Calculated properties

Crystal & Case & Method & Remark & Harmonic wavenumber of the lowest mode in the band [1/cm] & Highest harmonic frequency in the band [1/cm] \\
\hline
α-cristobalite SiO2(101) with 4.9 single silanols per nm² & band of the bend of OH bonded to Si (2 modes per cell) at the reacting site before the step O-HfI3* + NH3 → O-HfI2(NH2)* + HI (earlier: HfI4 binds at O-H and loses I as HI), 1.6 nm² cell & r2SCAN+rVV10 & such values missed their lab check in r2SCAN+rVV10 & 873 & 879 \\